First-principles data

We ran optB86b-vdW on r2SCAN geometries on dissolved Zr in intermetallic RuTi (Pm-3m) (chemical potentials bounded by the elemental phases or spontaneous vacancy formation, competing compounds not considered) (remark: the same calculation in r2SCAN missed its lab check; may not be converged with the cell's size; this route is in doubt) and found that its equilibrium activation energy Q for diffusion via Ru vacancies in the Ru-rich limit, measured from its lowest-energy site is 10.04 eV and its equilibrium Ea for Ru-vacancy-assisted diffusion from the ground-state site, Ti-rich is 5.46 eV.
When dissolved Ga in intermetallic RuAl (Pm-3m) (chemical potentials bounded by the elemental phases or spontaneous vacancy formation, competing compounds not considered) is calculated with DFT (r2SCAN) (remark: this method missed its lab check; this route is in doubt), the equilibrium activation energy Q for diffusion via Ru vacancies in the Ru-rich limit, measured from its lowest-energy site is 4.94 eV, the equilibrium Ea for Al-vacancy-assisted diffusion from the ground-state site, Ru-rich is 5.60 eV, the equilibrium Ea for Ru-vacancy-assisted diffusion from the ground-state site, Al-rich is 2.50 eV and the equilibrium activation energy Q for diffusion via Al vacancies in the Al-rich limit, measured from its lowest-energy site is 8.86 eV.
When dissolved Ag in ruthenium silicide RuSi (Pm-3m) (chemical potentials bounded by the elemental phases or spontaneous vacancy formation, competing compounds not considered) is calculated with PBEsol on r2SCAN geometries (remark: the same calculation in r2SCAN missed its lab check; may not be converged with the cell's size; this route is in doubt), the equilibrium activation energy Q for diffusion via Ru vacancies in the Ru-rich limit, measured from its lowest-energy site is 6.68 eV, the equilibrium Ea for Si-vacancy-assisted diffusion from the ground-state site, Ru-rich is 2.71 eV, the equilibrium Ea for Ru-vacancy-assisted diffusion from the ground-state site, Si-rich is 4.03 eV and the equilibrium activation energy Q for diffusion via Si vacancies in the Si-rich limit, measured from its lowest-energy site is 3.74 eV.